crystal, space group, system, functional, remark, result
amorphous In-Zn oxide (In:Zn = 1:1), -, "Zn atom (bonded to 4 O; 2.49 Å from the defect) at interstitial H (charge +1; as a hydroxyl; nearest metals Zn at 2.5 Å, Zn at 2.5 Å, In at 2.7 Å, In at 3.0 Å and In at 3.0 Å)", HSE06 on r2SCAN geometries, such values missed their lab check; a learned potential made the glass, ⁶⁷Zn quadrupole coupling C_Q (eQV_zz/h) -16.5 MHz
elementary step H2* + O* → OH* + H* on Mo5Si3(110) with Si termination, -, -, rev-vdW-DF2, not checked against measurements, reaction energy for separately adsorbed reactants and products -0.30 eV
hexagonal La2O3, P-3m1, "C on O's site, net spin 1 μB at charge +1 and 2 μB at charge 0, in a metastable form at charge 0", DFT-r2SCAN, "one charge is never the lowest (negative U); from an extrapolated curve; such barriers missed their lab check, and real ones can be far lower", "classical e⁻ capture barrier (CCD curve crossing, q_initial = +1) 0.05 eV; Eb (Marcus), electron capture, q = +1 0.06 eV"
2H-molybdenum disulfide, P6_3/mmc, "N(S)-Cl(S), 2H polytype, at the measured lattice, charge -1, Cs symmetry, local vibrational mode: the 4th highest of 4, mostly of atoms other than the defect's N, in a phonon gap", DFT-r2SCAN, "its lab check passed, but had no case like this", harmonic frequency 250 cm-1; harmonic vibrational frequency with the defect's ¹⁴N replaced by ¹⁵N 249 cm-1
4H-SiC(0001) passivated with one OH group per surface silicon, -, "band of the symmetric N-C stretch of CH3 bonded to N (3 modes per cell) at the reacting site after the step O-H* + Hf(NMe2)4 → O-Hf(NMe2)3* + HNMe2, A_cell = 1.0 nm²", r2SCAN+rVV10, an idealized termination; the product may have lower forms, intensity-weighted harmonic frequency ΣI_iω_i/ΣI_i 959 cm-1
m-zirconia, -, "Ti(Zr)-La(Zr), charge -2, spin 1/2, about C1 symmetry, nucleus: O with 3 Zr at 2.14 to 2.25 Å and 1 Ti at 2.17 Å, 2.17 Å from the atom with the most spin", r2SCAN on HSE06 geometries, in a test radical the isotropic part was over 25% off the all-electron value, ¹⁷O hyperfine coupling (Axx + Ayy + Azz)/3 -0.06 MHz; ¹⁷O anisotropic HFCC A_aniso (A∥ = A_iso + 2A_aniso) -2.47 MHz
interstitial hydrogen near the interface between SiO2 and Ge(001), -, "2.4 Å into the amorphous SiO2 from interface 2, bonded to 1 O at charge +1, bonded to 1 H at charge -1, Fermi level at the VBM of Ge, against H2 molecules", DFT-r2SCAN, one site in one model; its depth differs with its charge; not checked against measurements, formation energy for a defect charge of +1 0.12 eV
amorphous 1:1:4 indium-gallium-zinc oxide, -, "O atom (bonded to 1 In, 1 Ga and 1 Zn at 1.81 to 2.17 Å), quenched, defect-free, sample ID 5", r2SCAN with semicore states, such values missed their lab check; a learned potential made the glass, ¹⁷O quadrupole coupling C_Q (eQV_zz/h) 4.66 MHz
amorphous 1:2:1 indium-gallium-zinc oxide, -, "Zn atom (bonded to 4 O; 2.28 Å from the defect) at interstitial H (charge -1; as a hydroxyl; nearest metals Zn at 2.3 Å, Ga at 2.6 Å, In at 2.7 Å, In at 2.7 Å and In at 2.8 Å)", DFT-r2SCAN, "such values missed their lab check; a learned potential made the glass; metals trap two of the electrons, and in HSE06 such forms are almost never as stable as charge +1; includes a lasting rearrangement of the glass", ⁶⁷Zn quadrupole coupling C_Q (eQV_zz/h) 16.2 MHz; quadrupolar asymmetry parameter ηQ 0.42
polar orthorhombic (Pca21) ZrO2 with Y on 3.12% of the cation sites and V on 3.12% of the cation sites, -, "stress-free, one quasi-random Zr30YVO64 cell, lowest unconstrained path found for polarization reversal in 32 formula units", r2SCAN+rVV10, not checked against measurements, activation barrier for ferroelectric switching 17.0 meV per formula unit
amorphous indium-gallium oxide (2:1 In:Ga), -, "O atom (bonded to 2 In and 1 Ga; 3.98 Å from the defect) at an O vacancy holding one H (charge +1; as H on metal; the missing O was bonded to 4 In; nearest metals In at 2.2 Å, In at 2.2 Å, In at 2.4 Å, In at 2.6 Å and In at 3.6 Å)", DFT-r2SCAN, "not checked against measurements; a learned potential made the glass; without the cell's charged background, about 0.2 eV higher per unit of positive charge; with the core hole its sign may differ", initial-state O 1s core-level shift (CLS) from the mean O binding energy in the defect-free film -0.51 eV; initial-state O 1s core-level shift (CLS) from the same atom's binding energy in the pristine structure 0.07 eV
added Ru atom in a-W2N, -, "optimized from starting points in the largest free-volume pockets, avg. over sites", DFT-r2SCAN, "not checked against measurements; a learned potential made the glass; an estimate, as the glass settled further at some sites", solution energy with bulk ruthenium as the reference state 0.39 eV
Ag monomer on Ir(110), -, -, transition-state theory on RPBE with PBEsol's prefactor, the same calculation in r2SCAN+rVV10 missed its lab check on barriers, per-path rate constant for hopping in the direction with the second-lowest barrier at 25 °C 14 s⁻¹; per-path rate constant for hopping in the direction with the second-lowest barrier at 100 °C 2600 s⁻¹; per-path rate constant for hopping in the direction with the second-lowest barrier at 250 °C 1e+06 s⁻¹; per-path rate constant for hopping in the direction with the second-lowest barrier at 400 °C 2.9e+07 s⁻¹
a Ge vacancy near the interface of SiO2 on Si0.5Ge0.5(001) strained to Si, -, "3.3 Å into the Si0.5Ge0.5 from interface 2, at a site bonded to 2 Ge + 2 Si", TASK, one site in one model; one charge is only metastable; not converged with the cell's size; the same calculation in HSE06 missed its lab check, thermodynamic charge transition level ε(+1/0) referenced to the Si0.5Ge0.5 valence band maximum -0.19 eV
α-cristobalite SiO2(101) slab terminated with F at an areal density of 4.9 nm⁻², -, "etch step (*O)2SiF2 + CF3(g) → (*O)SiF2• + *OCF3 (CF3• breaking the Si-O back bond, from the O side; once the site has reacted with 1 HF), 1.63 nm² slab model", r2SCAN+rVV10, -, ZPE correction to the reactant adsorption energy 0.02 eV
WF6 on Si-terminated tetragonal WSi2(112) with 14.5 preadsorbed F atoms per nm², -, lateral cell area: 1.24 nm², rev-vdW-DF2, the surface itself rearranges; the layer rearranges into a lower form than its reference; may include a further rebuilding of the surface, net atoms-in-molecules (AIM) charge of the adsorbate -0.01 e; adsorption-induced work function shift Δφ -0.22 eV; largest harmonic frequency of the adsorbed species 730 cm-1
a regular Si-Si bond with added F near the interface of Si4O5N2 on Si(001), -, 0.1 Å into the amorphous Si4O5N2 from interface 2, DFT-r2SCAN, one site in one model; a lower state of another sort isn't counted; its depth differs with its charge; not checked against measurements, "reaction energy ΔE for passivation with a reservoir of F2 molecules (Fermi level in the middle of the silicon band gap, negative when exothermic) -3.11 eV; energy of the passivation reaction consuming HF and liberating 1/2 H2, for a Fermi level in the middle of the Si gap (negative values exothermic) -0.30 eV"
Si dangling bond (backed by three O) with As in place of the Si near the interface of SiO2 on Si(110), -, "depth in a-SiO2 = 4.3 Å, relative to interface 2", HISS, one site in one model; not checked against measurements, passivation reaction energy (negative if exothermic) exchanging atoms with grey As and Si (Fermi level at mid-gap of Si) 2.28 eV
the reaction Ni(tmeda)(C2H5)Cl* → Ni(tmeda)(C2H4)Cl* + H* on Al-terminated NiAl(100), -, tmeda: tetramethylethylenediamine, r2SCAN+rVV10//rev-vdW-DF2, this method puts whole depositions too far uphill; a bond is so stretched that an adsorbate may be little more than its pieces; a pose with a barely broken bond is lower, reaction energy for separately adsorbed reactants and products -1.16 eV
"wurtzite AlN alloyed with Be and Si at 8.33% and 8.33% of the cation sites, respectively", -, "zero pressure, single Al40Be4Si4N48 SQS realization, lowest switching path found with all atoms free to move independently, 48 f.u.", DFT-r2SCAN, not checked against measurements, activation barrier for ferroelectric switching 74.2 meV per formula unit
cadmium-doped InAlP2 (P-4m2) with [Cd_Al] = 1.4×10²¹ cm⁻³ (12.5% of that sublattice), -, "ordered alloy, neutral dopants in a periodic supercell, undoped r2SCAN lattice parameters, without SOC", DFT-r2SCAN, the same calculation in HSE06 missed its lab check, "optical (conductivity) effective mass of holes in the c direction (undoped host, RBA, same carrier density) 0.723 m_e; rigid-band in-plane (⊥ c) optical effective mass of the undoped host at the same hole density 0.680 m_e"
amorphous form of HfOF2, -, "reaction HfBr3* + F* + HBr(g) → HfBr4* + HF(g) at a top Hf atom (originally bonded to 6 F), A = 1.39 nm² per surface cell", rev-vdW-DF2//r2SCAN+rVV10, not checked against measurements; a state may be metastable; one site of one small amorphous model, ligand-uptake reaction energy 0.70 eV
gaseous PCl2(NHtBu), -, name: (tert-butylamino)dichlorophosphine, G0W0@ωB97X-D3(BJ)//ωB97X-D3(BJ), not checked against measurements, "binding energy of occupied level 18 counted down from the HOMO, degenerate levels counted once 22.9 eV; binding energy of occupied level 19 counted down from the HOMO, degenerate levels counted once 24.6 eV; binding energy of occupied level 20 counted down from the HOMO, degenerate levels counted once 24.9 eV; binding energy of occupied level 21 counted down from the HOMO, degenerate levels counted once 26.1 eV; binding energy of occupied level 22 counted down from the HOMO, degenerate levels counted once 28.8 eV"
Si28B6P4O75 model of BPSG with three B and two P for every 14 Si, -, "reaction B-O + H2S → B-SH + H-O of one molecule with one B-O bond, one bond selected for low product energy, r = 1.36 Å, CN(attacked B) = 3 O, CN(leaving O) = 1 B + 1 Si, angle at the leaving atom 149°", PBE0-D3(BJ) on r2SCAN+rVV10 geometries, the same calculation in r2SCAN+rVV10 missed its lab check on reaction energies; the glass is a bond-switching model; other bonds change too, reaction energy relative to the gas-phase molecule and the pristine glass (negative = exothermic) -0.13 eV